First-principles data

Calculations on Co_Ni in tetragonal Ni2GaSi (P4/mmm) (1-in-16 replacement) with LDA (remark: doubtful: it includes the strain energy of another functional's geometry) yield a substitutional energy of -0.15 eV.

With r²SCAN, we obtain for Rb substituting for Cs in Cs2CaCd2Te4 (P-1) (1 in 8) a lattice parameter along the a axis of 4.650 Å, a unit-cell parameter b of 8.983 Å, a lattice parameter c of 9.061 Å, an average distance from the impurity site to the 10 nearest atoms of 4.009 Å and an atomic volume change ΔΩ/Ω_0 of -0.573 %.

Calculations on Sb_Si (site 1 of 4) in triclinic Sn4Si4C3Ge5 (P1) (1-in-8 replacement) with optPBE-vdW yield a density of electronic states g(E) within roughly 0.4 eV on either side of the Fermi level of 0.113 states/eV per atom.

Calculations on Au_Pt in monoclinic PtAg2Cu3 (Cm) (1-in-9 replacement) with r²SCAN yield a density of electronic states g(E) within roughly 0.4 eV on either side of the Fermi level of 0.310 states/eV per atom.

Calculations on a (100)-oriented surface of tetragonal La4InTe3 (I4/mmm) (12.8 Å thick film) with r²SCAN yield a mean nearest-neighbour distance of 3.194 Å, a slab thickness between the outermost nuclei of 10.16 Å and a minimum nearest-neighbour distance of 3.101 Å.

Calculations on a neutral Ti-on-I antisite in TiS2I2 (C2/m) (30-atom cell) with r²SCAN+D3(BJ) (remark: doubtful) yield a total spin magnetic moment of the cell of 3 μ_B.

With r²SCAN+D3(BJ), we obtain for Vac_Ti^{×} (next to 8 Ti and 4 Zn) in tetragonal Ti4Zn (I4/mmm) (25-atom supercell, Ti-rich conditions) an energy of formation of 2.27 eV.

With r²SCAN, we obtain for a (100)-oriented surface of tetragonal CaRh2Ge2 (I4/mmm) (4.1 Å thick film) an E_vac − E_F of 4.27 eV.

Calculations on a (001)-oriented surface of tetragonal Mo4AlS8 (I-4m2) (4.8 Å thick film) with HISS yield a magnetization M of 0.08 μ_B/atom.

Calculations on a (010)-oriented surface of orthorhombic CaH2F4 (Fddd) (12.6 Å thick film) with r²SCAN yield an ionization energy of 9.08 eV.

With HSEsol, we obtain for Pt_Se^{×} (next to 2 Pt and 1 Te) in a sheet of PtTeSe4 (36 atoms/cell) a calculated largest eigenvalue gap in the neighborhood of the Fermi level of 0.880 eV and a calculated occupied-unoccupied gap of 0.880 eV.

With PBEsol, we obtain for the (100) surface of Nb5GaSn2 (C2/c) (10.6 Å film) a surface formation energy of 2.13 J/m².

Calculations on tetragonal Sc3Co2Pd (P4/mmm) with PBEsol+DMFT yield a max. long-lived d moment (PM state) of 0.330 μ_B and a maximum equal-time d-shell moment of 1.439 μ_B.

Calculations on orthorhombic K2Pd2CoS4 (Fmmm) with PBEsol yield a density of electronic states g(E) within roughly 0.2 eV on either side of the Fermi level of 0.336 states/eV per atom, a near-E_F spin polarization of -99.19 %, a G_VRH of 8.12 GPa, a VRH-averaged elastic modulus E of 22.23 GPa, a highest spin moment of any atom of 0.916 μ_B and a Hill-averaged Poisson ratio of 0.369.

With PBEsol, we obtain for tetragonal W3Mo5 (P4mm) a density of electronic states g(E) within roughly 0.4 eV on either side of the Fermi level of 0.608 states/eV per atom.

With HSE06, we obtain for a (100)-oriented surface of tetragonal BaPt2Zn4 (P4_2/mnm) (7.9 Å thick film) a density of electronic states g(E) within roughly 0.2 eV on either side of the Fermi level of 0.307 states/eV per atom.